* β-germanium(IV) nitride, substitutional Ta on the Ge site (Ta_Ge), site fraction 1/12: vdW-DF2 (remark: doubtful: the moment doesn't fit the electron count, so bands are partly filled on this k-mesh) net spin moment of the cell 0.652 μB, largest spin moment on one atom 0.325 μB
* Ni5CoMn2 (P4/mmm): DFT (r2SCAN) density of states within about 0.4 eV of the Fermi level 0.633 states/eV per atom, spin polarisation near the Fermi level -41.50 %, largest spin moment on one atom 3.646 μB